Calculated properties

DFT-r2SCAN gives an O atom (bonded to 2 In and 2 Zn; 3.43 Å from the defect) at an O vacancy (charge 0; the missing O was bonded to 3 In and 1 Zn; nearest metals Zn at 1.9 Å, In at 1.9 Å, In at 2.1 Å, In at 2.3 Å and Ga at 3.3 Å) in amorphous phase of In-Ga-Zn-O with 2:1:3 cation stoichiometry (remark: such values missed their lab check; a learned potential made the glass) a nuclear quadrupole coupling constant C_Q of ¹⁷O of 3.67 MHz and an EFG tensor asymmetry of 0.57.
DFT-r2SCAN gives an O atom (bonded to 3 Ga at 1.88 to 2.01 Å) in amorphous In-Ga oxide (In:Ga = 1:5) (defect-free, quenched sample 3) (remark: such values missed their lab check; a learned potential made the glass) a nuclear quadrupole coupling constant C_Q of ¹⁷O of 3.92 MHz and an EFG tensor asymmetry of 0.18.